First-principles data

HfTiSnSe<sub>6</sub> (Cm)
functional: GAM
remark: doubtful: it includes the strain energy of another functional's geometry
E<sub>form</sub>: -0.51 eV per atom

Y<sub>5</sub>PdIn<sub>4</sub> (P4/mmm)
functional: PET-OMAD-S (machine-learned potential)
single-crystal elastic constant C44: 41.86 GPa
Poisson's ratio (Voigt–Reuss–Hill average): 0.320
aggregate compressional wave velocity V<sub>P</sub>: 3.770 km s⁻¹
speed of sound (shear waves, polycrystal): 1.940 km s⁻¹
Debye temperature Θ<sub>D</sub> from the average sound velocity: 222.7 K

HfRhAs (Pnma), (010) surface plane, 7.8 Å thick film
functional: DFT-r2SCAN
mean nearest-neighbor separation: 2.527 Å
film thickness t from the outermost nuclear positions: 6.481 Å
smallest interatomic separation: 2.399 Å

Cs<sub>2</sub>Pb<sub>2</sub>I<sub>3</sub>Br<sub>3</sub> (Pmc2<sub>1</sub>)
functional: PET-MAD-S 1.6 (machine-learned potential)
cell volume per atom: 42.6 Å3/atom

SrSiO<sub>3</sub> (Pna2<sub>1</sub>), antimony substitutional on silicon (Sb<sub>Si</sub>), 1 out of 8
functional: DD-PBE0
calculated E<sub>gap</sub> (HOMO-LUMO): 4.262 eV
M<sub>tot</sub> per cell: 1 Bohr magnetons
max. atomic spin moment m<sub>s</sub>: 0.288 Bohr magnetons

LaPdZnGe<sub>2</sub> (I-4m2), indium substitutional on zinc (In<sub>Zn</sub>), 1 out of 5
functional: DFT-HSE06
energy of substitution: 0.52 eV

Pb4SSe3 (P21/m), neutral S vacancy, 32-atom cell, from the pure elements
functional: PET-MAD-S 1.6 (machine-learned potential)
formation enthalpy: 2.74 eV

4H-CdBr<sub>2</sub>, two-dimensional crystal, 1-layer
functional: PET-MAD-S 1.6+D3(BJ) (machine-learned potential)
cleaving energy: 0.23 J/m2

Cr<sub>4</sub>SnS<sub>8</sub> (F-43m), (001) surface plane, 10.0 Å thick film
functional: DFT-PBEsol
magnetic moment: 0.88 μB/atom

Sr<sub>2</sub>Ag (I4/mcm), (101) surface plane, 7.9 Å thick film
functional: DFT-PBEsol
work function Φ: 2.59 eV

Ag<sub>4</sub>Zn<sub>2</sub>Al (Cmmm), tin substitutional on aluminum (Sn<sub>Al</sub>), 1 out of 4
functional: DFT (LDA)
density of states N(E) averaged over approximately E<sub>F</sub> ± 0.4 eV: 0.277 states/eV per atom

Al2GaInB2Sb6 (C2)
functional: DFT-PBEsol
bulk modulus B: 61 GPa

YTi<sub>3</sub>O<sub>6</sub> (R3)
functional: DFT-PBEsol
density of states N(E) averaged over approximately E<sub>F</sub> ± 0.4 eV: 0.583 states/eV per atom
Voigt–Reuss–Hill shear modulus: 67.42 GPa
Young's modulus (Voigt–Reuss–Hill average): 181.8 GPa
ω<sub>max</sub>(Γ) of the simulation cell: 569.9 cm^-1
enthalpy of mixing ΔH<sub>mix</sub> from the R-3c end members Ti<sub>2</sub>O<sub>3</sub> and Y<sub>2</sub>O<sub>3</sub>: 73.69 meV/atom
Poisson's ratio (Voigt–Reuss–Hill average): 0.348

W<sub>2</sub>Rh<sub>9</sub>Ga (P4/mmm), zirconium substitutional on tungsten (Zr<sub>W</sub>), 1 out of 8
functional: DFT-r2SCAN
density of states N(E) averaged over approximately E<sub>F</sub> ± 0.4 eV: 0.666 states/eV per atom

SrMg<sub>2</sub>In<sub>6</sub> (Immm), neutral vacancy on the strontium sublattice (V<sub>Sr</sub>), 36 atoms per supercell
functional: DFT-r2SCAN
density of states N(E) averaged over approximately E<sub>F</sub> ± 0.4 eV: 0.354 states/eV per atom

CdCN2 (R-3m), Mn substituting for Cd, 1 in 13
functional: DFT-HSE06
calculated widest band gap in the vicinity of the Fermi level: 3.312 eV
calculated E<sub>gap</sub> (HOMO-LUMO): 3.312 eV
M<sub>tot</sub> per cell: 5 Bohr magnetons
max. atomic spin moment m<sub>s</sub>: 4.468 Bohr magnetons

CsRbV<sub>2</sub>N<sub>4</sub> (F-43m)
functional: BEEF-vdW
E<sub>form</sub>: -0.76 eV per atom

IrNi<sub>2</sub>Zn<sub>4</sub> (I4/mmm), ruthenium substitutional on iridium (Ru<sub>Ir</sub>), 1 out of 4
functional: DFT-PBEsol
energy of substitution: 0.72 eV

TiVCoAl, (110) thin film, approx. thickness 8 Å, Ga instead of the outermost Al
functional: DFT-PBEsol
magnetic moment: 0.64 μB/atom

Zr<sub>2</sub>MoGe<sub>6</sub> (C222), (001) surface plane, 6.9 Å thick film
functional: DFT-PBEsol
specific surface energy: 1.63 J/m2

Al<sub>6</sub>N<sub>5</sub>P (P31m), carbon substitutional on phosphorus (C<sub>P</sub>), 1 out of 6
functional: MACE-MPA-0+D3(BJ) (machine-learned potential)
energy of substitution: 0.78 eV

Tl<sub>4</sub>InBr<sub>5</sub> (I4/m)
functional: HSE12s+SOC
calculated E<sub>g</sub> (direct): 2.324 eV

MoVS<sub>3</sub>Se, iodine substitutional on sulfur (I<sub>S</sub>) (site 2 of 3) in a sheet, x_I = 5.56%
functional: DFT-PBEsol
density of states N(E) averaged over approximately E<sub>F</sub> ± 0.4 eV: 0.517 states/eV per atom

PtAg5 (P4/mmm)
functional: HSE12s
density of states N(E) averaged over approximately E<sub>F</sub> ± 0.4 eV: 0.277 states/eV per atom

Sr2Pd4Zn3Al (P-4m2), In substituting for Al, 1 in 4
functional: DFT-PBEsol
energy of substitution: 0.33 eV

CoPt<sub>3</sub>Cu<sub>2</sub> (Pmm2), neutral vacancy on the cobalt sublattice (V<sub>Co</sub>), 36 atoms per supercell
functional: DFT-r2SCAN
density of states N(E) averaged over approximately E<sub>F</sub> ± 0.4 eV: 0.764 states/eV per atom
near-E<sub>F</sub> spin polarization: -21.77 %
M<sub>tot</sub> per cell: 13.9 Bohr magnetons
max. atomic spin moment m<sub>s</sub>: 2.180 Bohr magnetons

FeCo2Ga (Fm-3m), Ir substituting for Ga, 1 in 8
functional: optPBE-vdW
density of states N(E) averaged over approximately E<sub>F</sub> ± 0.4 eV: 0.642 states/eV per atom
near-E<sub>F</sub> spin polarization: -30.77 %
M<sub>tot</sub> per cell: 42.57 Bohr magnetons
max. atomic spin moment m<sub>s</sub>: 2.737 Bohr magnetons

Fe<sub>6</sub>Ga (R-3m)
functional: r2SCAN+rVV10
density of states N(E) averaged over approximately E<sub>F</sub> ± 0.2 eV: 0.467 states/eV per atom
near-E<sub>F</sub> spin polarization: -26.38 %
max. atomic spin moment m<sub>s</sub>: 2.778 Bohr magnetons

La<sub>2</sub>Pd<sub>4</sub>ZnAl<sub>3</sub> (C222), yttrium substitutional on lanthanum (Y<sub>La</sub>), 1 out of 8
functional: vdW-DF3-opt1
density of states N(E) averaged over approximately E<sub>F</sub> ± 0.4 eV: 0.682 states/eV per atom

Fe<sub>2</sub>Pd<sub>6</sub>Cu (Fmmm), (100) surface plane, 7.8 Å thick film
functional: DFT-PBEsol
magnetic moment: 0.92 μB/atom

SnPtO4 (I41md), Fe substituting for Pt, 25% Fe
functional: TASK
remark: doubtful: the moment doesn't fit the electron count, so bands are partly filled on this k-mesh
calculated widest band gap in the vicinity of the Fermi level: 1.113 eV
calculated E<sub>gap</sub> (HOMO-LUMO): 0.000 eV

Y<sub>3</sub>Au<sub>4</sub>Ga<sub>2</sub> (C2/m), (010) surface plane, 9.0 Å thick film
functional: DFT-PBEsol
specific surface energy: 1.46 J/m2